Q: What does PBEsol give for KCu3SSe (P3m1)?
A: The Debye temperature derived from elastic moduli is 197.6 K.

Q: What does PBEsol give for Cd2Zn3S4Se (R3m)?
A: The Debye temperature derived from elastic moduli is 268.9 K.